Simulation summary

| compound | system | method | remark | result |
|---|---|---|---|---|
| CHCCHCHC* → CCHCHC* + CH* on Si-terminated NbSi$_{2}$(10$\bar{1}$2) | - | rev-vdW-DF2 | the saddle has no imaginary mode on a rigid slab; the barrier may be too low, as DFT didn't follow the whole path | r‡(C–C), breaking bond 2.38 Å; transition-state net Bader charge of the adsorbate -3.82 e; zero-point energy correction to the forward activation energy -0.05 eV |
| elementary step star-C4(ads) → CCC(ads) + C(ads) on the Al termination of Al$_{3}$Ta(110) | star-C4: three bare carbon atoms around a fourth | rev-vdW-DF2 | - | r‡(C–C), breaking bond 2.07 Å; TS imaginary mode frequency with a frozen slab (absolute value) 467 cm^-1; zero-point energy correction to the forward activation energy -0.06 eV |
| ring cleavage of surface-bound cyclo[CCHCHCHCH] to give the open-chain species CHCHCHCCH* on Cu(111) | - | rev-vdW-DF2 | - | r‡(C–C), breaking bond 2.17 Å; TS imaginary mode frequency with a frozen slab (absolute value) 377 cm^-1; transition-state net Bader charge of the adsorbate -0.78 e; zero-point energy correction to the forward activation energy -0.11 eV |
| CHCHO* → HCO* + CH* on Ru(0001) | - | rev-vdW-DF2 | - | r‡(C–C), breaking bond 1.79 Å; TS imaginary mode frequency with a frozen slab (absolute value) 448 cm^-1; transition-state net Bader charge of the adsorbate -0.81 e; zero-point energy correction to the forward activation energy -0.08 eV |